Calculated properties

[r2SCAN+rVV10] Ge2S3 (space group R-3m): cell volume per atom = 19.2 Å3/atom
[optPBE-vdW] Ti₄CuInN₂ (space group No. 187): cell volume per atom = 13.7 Å3/atom